The reaction [C4H9O3P]H* + Hf(NMe2)4 → [C4H9O3P]Hf(NMe2)3* + HNMe2 (Hf(NMe2)4 = tetrakis(dimethylamido)hafnium) at a full inhibitor layer of butylphosphonic acid (bound by BuPO3H2 + OH* → PC4H10O3* + H2O; 5.4 per nm²) on amorphous Al2O3 with 7.2 OH/nm² (cell footprint 1.11 nm², gas pressure set to 10 Pa) was studied in transition-state theory on rev-vdW-DF2//r2SCAN+rVV10 (remark: not checked against measurements; a chelated product may be lower; a product has no bond to the surface, and might desorb; from a constrained structure, not a true saddle; one patch of a glass that a learned potential made; other bonds change too; the reference layer relaxed to a lower form; the slab has a lower form; the top may be a constrained point on the way into the layer; with estimated vibrations), where its common logarithm of the net per-site reaction rate in s⁻¹ at 150 °C, competition from other reactions ignored equals -12.8, its common logarithm of the net per-site reaction rate in s⁻¹ at 250 °C, competition from other reactions ignored equals -11.4 and its common logarithm of the net per-site reaction rate in s⁻¹ at 350 °C, competition from other reactions ignored equals -10.4. Within transition-state theory on r2SCAN+rVV10, the reaction Ta(NMe2)5 → C10H29N5Ta* + H* (by C-H scission, with the H going to the surface's N; Ta(NMe2)5 = pentakis(dimethylamido)tantalum) on bare TiN(100) (1.16 nm² cell, gas at 10 Pa) (remark: this method missed its lab check on sticking probabilities; crowded by its periodic images; the product can fall back, so it assumes a further step that takes 1 s; with estimated vibrations) is found to have a common logarithm of the net per-site reaction rate in s⁻¹ at 150 °C, competition from other reactions ignored of -6.5, a common logarithm of the net per-site reaction rate in s⁻¹ at 250 °C, competition from other reactions ignored of -6.6, a common logarithm of the net per-site reaction rate in s⁻¹ at 350 °C, competition from other reactions ignored of -8.5 and a common logarithm of the net per-site reaction rate in s⁻¹ at 450 °C, competition from other reactions ignored of -9.8. The reaction AlMe2(OiPr) → AlC4H10O* + CH3* (AlMe2(OiPr) = isopropoxodimethylaluminium) at a full inhibitor layer of aniline (bound by aniline → C6H6N* + ½ H2; 2.0 per nm²) on bare (110) face of tungsten (cell footprint 1.48 nm², gas pressure set to 10 Pa) was studied in transition-state theory on r2SCAN+rVV10 (remark: not checked against measurements; a higher saddle may lie on the way; the product can fall back, so it assumes a further step that takes 1 s; with estimated vibrations), where its common logarithm of the net per-site reaction rate in s⁻¹ at 150 °C, competition from other reactions ignored equals 1.3, its common logarithm of the net per-site reaction rate in s⁻¹ at 250 °C, competition from other reactions ignored equals 1.0 and its common logarithm of the net per-site reaction rate in s⁻¹ at 350 °C, competition from other reactions ignored equals -0.4. The reaction [CHO2]* + HfCl4 → Cl* + [CHO2]HfCl3* at a full inhibitor layer of HCOOH (bound by HCOOH → CHO2* + ½ H2; 7.6 per nm²), less one molecule per cell, on bare (0001) face of ruthenium (cell footprint 1.57 nm², gas pressure set to 10 Pa) was studied in transition-state theory on r2SCAN+rVV10 (remark: not checked against measurements; the product can fall back, so it assumes a further step that takes 1 s; with estimated vibrations), where its common logarithm of the net per-site reaction rate in s⁻¹ at 150 °C, competition from other reactions ignored equals -3.4, its common logarithm of the net per-site reaction rate in s⁻¹ at 250 °C, competition from other reactions ignored equals -2.8 and its common logarithm of the net per-site reaction rate in s⁻¹ at 350 °C, competition from other reactions ignored equals -2.3.